DFT results

r2SCAN+rVV10 predicts that a freestanding Hf0.5Zr0.5O2 membrane with (101) faces and 6 cation layers, derived from the tetragonal P42/nmc polymorph (indexed on a 3.6 × 3.6 × 5.2 Å cell, Hf and Zr in alternate planes, bare, doped with 1 Sr for Hf and 1 O vacancy per 45 Å² cell, dopants in the outermost cation layer) (remark: not checked against measurements; the doped film is only metastable) has an average effective coordination number of Sr of 7.0, a mean strontium bond length ⟨d⟩ of 2.513 Å, a mean QTAIM charge of Sr of 1.63 e, a distance from the O vacancy to the nearest Sr atom of 4.09 Å and a change in bond vectors far from the dopant atoms (mean) of 0.09 Å.